{"compound": "sinoite (Si2N2O)", "system": "Fe on the Si site, charge +1, spin 3/2, about C1 symmetry, nucleus: N with 2 Si at 1.76 to 1.77 Å and 1 Fe at 1.79 Å, 1.79 Å from the atom with the most spin", "method": "DD-PBE0 on HSE06 geometries", "remark": "the ground state is unsure", "¹⁴N isotropic hyperfine coupling constant [MHz]": 0.80, "¹⁴N dipolar HFCC A_dip (A∥ = A_iso + 2A_dip) [MHz]": -7.02, "¹⁴N NQCC [MHz]": 3.51, "atomic spin population (Voronoi partitioning) [electrons]": -0.313}
{"compound": "β-Si3N4", "system": "interstitial Ta atom, charge -2, spin 1/2, about C1 symmetry, nucleus: N with 3 Si at 1.70 to 1.82 Å, 3.25 Å from the atom with the most spin", "method": "r²SCAN on HSE06 geometries", "remark": "a lower, rearranged state exists; in a test radical the isotropic part was over 25% off the all-electron value", "¹⁴N isotropic hyperfine coupling constant [MHz]": 5.53, "¹⁴N dipolar HFCC A_dip (A∥ = A_iso + 2A_dip) [MHz]": 0.97}
{"compound": "wurtzite GaN", "space_group": "P63mc", "system": "Ga on N's site, charge +2, spin 1, about C3v symmetry, nucleus: N with 4 Ga at 1.92 to 1.95 Å, 6.41 Å from the atom with the most spin, mean of 6 alike", "method": "DFT-HSE06", "¹⁴N isotropic hyperfine coupling constant [MHz]": 0.84, "¹⁴N dipolar HFCC A_dip (A∥ = A_iso + 2A_dip) [MHz]": 0.23, "atomic spin population (Voronoi partitioning) [electrons]": 0.008, "spin-up minus spin-down s occupation in the atom's PAW sphere [electrons]": 0.001, "p-orbital spin population in the atom's PAW sphere [electrons]": 0.006}
{"compound": "alpha-quartz SiO2", "system": "interstitial N atom, charge -2, spin 1/2, about C1 symmetry, nucleus: N with 2 Si at 1.73 to 1.76 Å, part of the defect and with the most spin", "method": "DFT-HSE06", "remark": "this charge is never the stable one", "¹⁴N isotropic hyperfine coupling constant [MHz]": 18.1, "¹⁴N dipolar HFCC A_dip (A∥ = A_iso + 2A_dip) [MHz]": 34.7, "¹⁴N NQCC [MHz]": 4.39, "η_EFG": 0.35, "atomic spin population (Voronoi partitioning) [electrons]": 0.717, "spin-up minus spin-down s occupation in the atom's PAW sphere [electrons]": 0.016}
{"compound": "c-In2O3", "system": "interstitial N atom, charge 0, spin 1/2, about C1 symmetry, nucleus: N with 1 O at 1.34 Å and 3 In at 2.13 to 2.40 Å, part of the defect and with the most spin", "method": "r²SCAN on HSE06 geometries", "remark": "in a test radical the isotropic part was over 25% off the all-electron value", "¹⁴N isotropic hyperfine coupling constant [MHz]": 34.7, "¹⁴N dipolar HFCC A_dip (A∥ = A_iso + 2A_dip) [MHz]": 28.5}
{"compound": "h-BN", "space_group": "P6_3/mmc", "system": "B monovacancy, at the measured lattice, charge -2, spin 1/2, about Cs symmetry, nucleus: N with 3 B at 1.44 to 1.49 Å, 2.47 Å from the atom with the most spin, mean of 2 alike", "method": "r²SCAN on HSE06 geometries", "remark": "in a test radical the isotropic part was over 25% off the all-electron value", "¹⁴N isotropic hyperfine coupling constant [MHz]": 9.57, "¹⁴N dipolar HFCC A_dip (A∥ = A_iso + 2A_dip) [MHz]": 1.43}
{"compound": "rutile SnO2", "space_group": "P42/mnm", "system": "N on O's site, charge +1, spin 1, about Cs symmetry, nucleus: N with 3 Sn at 2.14 to 2.43 Å, part of the defect and with the most spin", "method": "r²SCAN on HSE06 geometries", "remark": "this charge is never the stable one; in a test radical the isotropic part was over 25% off the all-electron value", "¹⁴N isotropic hyperfine coupling constant [MHz]": 42.8, "¹⁴N dipolar HFCC A_dip (A∥ = A_iso + 2A_dip) [MHz]": -19.0}
{"compound": "AlN", "system": "N-on-Al antisite defect, charge +1, spin 1/2, about Cs symmetry, nucleus: N with 1 N at 1.45 Å and 3 Al at 1.98 to 2.09 Å, 1.45 Å from the atom with the most spin, mean of 2 alike", "method": "r²SCAN on HSE06 geometries", "remark": "in a test radical the isotropic part was over 25% off the all-electron value", "¹⁴N isotropic hyperfine coupling constant [MHz]": 4.14, "¹⁴N dipolar HFCC A_dip (A∥ = A_iso + 2A_dip) [MHz]": 4.56}